amorphous oxide with a metal composition of In:Ga:Zn = 10:1:1, In atom (bonded to 5 O; to 6 O without the defect; 2.47 Å from the defect) at an O vacancy (charge +2; the missing O was bonded to 2 In and 1 Zn; nearest metals Zn at 1.7 Å, In at 2.5 Å, In at 2.6 Å, In at 3.4 Å and In at 3.5 Å)
functional: HSE06 on r²SCAN geometries
remark: such values missed their lab check, which had only other elements; a learned potential made the glass
quadrupole coupling C_Q of ¹¹⁵In: 183 MHz